r2SCAN run on F7GeTl3 (P4/mbm) finished: formation energy per atom = -2.34 eV atom⁻¹
rev-vdW-DF2 run on CaSnBr4 (C2/m) finished: formation energy per atom = -1.44 eV atom⁻¹
r2SCAN+rVV10 run on Au2Se4SiSr (I222) finished: formation energy per atom = -0.78 eV atom⁻¹
HSE06+D3 run on wurtzite-derived Mg2N3Sb finished: formation energy per atom = -0.50 eV atom⁻¹